Calculated properties

| compound | symmetry | method | highest Hf on-site moment magnitude within atom-centered spheres [Bohr magnetons] | highest Nb on-site moment magnitude within atom-centered spheres [Bohr magnetons] |
|---|---|---|---|---|
| HfNb3S6 | P6322, No. 182 | HSE06 hybrid DFT | 0.33 | 0.11 |